{"compound": "β-CuI", "space_group": "P63mc", "system": "H interstitial defect", "method": "r2SCAN+rVV10, against HSE06's band edges", "acceptor transition level relative to the valence band maximum [eV]": 1.07, "depth ΔE of the deepest defect level from the closer of Ec and Ev [eV]": 1.07, "formation energy of H_i⁺ at the VBM [eV]": 1.73}